DFT results

Cu2InBi2Se2O4 in I4/mmm, W substituting for Bi, 1 in 8 by r2SCAN meta-GGA (remark: doubtful: it includes the strain energy of another functional's geometry) → substitution energy -0.28 eV
AlRhFeHf (110) surface in F4̄3m, slab thickness = 10.8 Å by HSE06 hybrid DFT → density of states within about 0.2 eV of the Fermi level 0.181 states/eV per atom, spin polarisation near the Fermi level 28.39 %, largest spin moment on one atom 2.592 μB
Ag₈Y₃ (110) surface in C2/m, slab thickness = 7.6 Å by HSE06 hybrid DFT (remark: doubtful: it includes the strain energy of another functional's geometry) → surface energy 0.88 J/m²
CaCs₂I₃Cl in Immm by PET-MAD-S 1.6 (machine-learned potential) → bulk modulus 13 GPa
In₂NAs in P1, V_N⁰ (site 2 of 3), 24-atom supercell, elemental reference states by r2SCAN+D3(BJ) → defect formation energy 1.52 eV
Al₂Pd₈Sb in C2/m by BEEF-vdW → density of states within about 0.4 eV of the Fermi level 0.403 states/eV per atom
VTiS₃ (100) surface in P2₁/m, slab thickness = 11.4 Å by MACE-MPA-0 (machine-learned potential) → surface energy 0.76 J/m²
Zn₂Hg₂SeTe₃ in P3m1 by r2SCAN meta-GGA → lattice constant a 4.402 Å, lattice constant c 14.55 Å
PtIrZr₂Si₂ (100) surface in Pmn2₁, slab thickness = 3.9 Å by DFT (PBEsol) → work function 4.33 eV
PdV in P4/nmm by HSE06 hybrid DFT (remark: doubtful: it includes the strain energy of another functional's geometry) → energy of formation -0.26 eV per atom
magnesium telluride (MgTe) in R3̄m, free-standing 2D crystal, 2-layer by DFT-LDA → electron affinity 3.47 eV
RuIn3 in P42/mnm, (100) surface, 14.0 Å film by MACE-MPA-0+D3(BJ) (machine-learned potential) → surface energy 1.56 J/m²
SnPtMg₂ (110) surface in P4/mmm, slab thickness = 4.4 Å by DFT (PBEsol) → calculated band gap 0.00 eV
InZnAu₄Sr (100) surface in I4̄m2, slab thickness = 10.6 Å by HSE06 hybrid DFT (remark: doubtful: it includes the strain energy of another functional's geometry) → surface energy 0.79 J/m²
NbTi2SiC4 in P3m1, N substituting for C (next to 3 Si and 1 Ti), 1 in 16 by HSE06 hybrid DFT (remark: doubtful: it includes the strain energy of another functional's geometry) → substitution energy -1.18 eV
PtZr₂Ge (010) surface in P2₁/m, slab thickness = 7.8 Å by DFT (PBEsol) → surface energy 1.92 J/m²